Calculated properties

Within BEEF-vdW on rescaled rev-vdW-DF2 geometries, atomic C on the Mo(111) surface (1.9 C atoms/nm², most stable site) (remark: the same calculation in rev-vdW-DF2 missed its lab check on pure metals) is found to have an energy change for decomposition of gaseous CH₄ into adsorbed C and 2 H₂(g) (negative if energy is released) of 1.27 eV.